First-principles data

* HfIr2Ga [Fmmm, No. 69]: r²SCAN+SOC density of electronic states g(E) within roughly 0.4 eV on either side of the Fermi level 0.233 states/eV per atom
* Ir5InAl4 [P4/mmm, No. 123]: r²SCAN+SOC density of electronic states g(E) within roughly 0.4 eV on either side of the Fermi level 0.209 states/eV per atom
* CoAlGe [P4/nmm, No. 129], Si replacing Ge (Si_Ge), 1 in 8: DFT (PBEsol) density of electronic states g(E) within roughly 0.4 eV on either side of the Fermi level 0.473 states/eV per atom, spin polarization around the Fermi energy 12.22 %, cell spin magnetic moment 3.164 μB, largest local spin magnetic moment μ_spin 0.430 μB
* PtZn7 [Fm-3m], Ni substituting for Pt, 1 in 4: DFT (PBEsol) density of electronic states g(E) within roughly 0.4 eV on either side of the Fermi level 0.251 states/eV per atom
* TaNbW2 [P4/mmm], Hf substituting for Ta, 1 in 8: r²SCAN+SOC density of electronic states g(E) within roughly 0.4 eV on either side of the Fermi level 0.797 states/eV per atom
* Fe4CoAl2 [R-3m, No. 166], Hg replacing Al (Hg_Al), 1 in 8: hybrid DFT (HSE06) density of electronic states g(E) within roughly 0.4 eV on either side of the Fermi level 0.338 states/eV per atom, spin polarization around the Fermi energy -31.20 %, cell spin magnetic moment 48.61 μB, largest local spin magnetic moment μ_spin 3.016 μB
* Sr2Bi3 [C2/m, No. 12]: hybrid DFT (HSE06) density of electronic states g(E) within roughly 0.4 eV on either side of the Fermi level 0.334 states/eV per atom
* Ru2Al3 [I4/mmm, No. 139], As replacing Ru (As_Ru), 25% As: hybrid DFT (HSE06) density of electronic states g(E) within roughly 0.4 eV on either side of the Fermi level 0.160 states/eV per atom
* FeTi2Si2 [C2/m, No. 12], Sb replacing Si (Sb_Si) (next to 3 Fe, 1 Si and 5 Ti), 1 in 12: TM (remark: doubtful: the average over energy may be far from the value at the Fermi level itself, and can even change the other way) density of electronic states g(E) within roughly 0.4 eV on either side of the Fermi level 0.655 states/eV per atom
* NbWMo14 [P4/mmm, No. 123], neutral Mo vacancy defect (Vac_Mo) (site 4 of 5), 32-atom cell: HISS density of electronic states g(E) within roughly 0.4 eV on either side of the Fermi level 0.440 states/eV per atom
* BaSr2Ga2Al3 [P63/mmc], Tl substituting for Ga, 1 in 8: hybrid DFT (HSE06) density of electronic states g(E) within roughly 0.4 eV on either side of the Fermi level 0.318 states/eV per atom
* MgZr3 [P4/mmm, No. 123], Hf replacing Zr (Hf_Zr) (next to 12 Zr), 1 in 27: DFT (PBEsol) density of electronic states g(E) within roughly 0.4 eV on either side of the Fermi level 1.000 states/eV per atom